* Ga5AlIn2Te4S4 in Cm: LC-ωPBE+SOC (remark: doubtful: it includes the strain energy of another functional's geometry) energy relative to the composition-weighted average of InGa3Te2S2 and InAl3Te2S2 in their P3m1 forms -12.61 meV atom⁻¹
* GaAl5In2Te4S4 in Cm: r2SCAN+D3(BJ) energy relative to the composition-weighted average of InGa3Te2S2 and InAl3Te2S2 in their P3m1 forms 2.552 meV atom⁻¹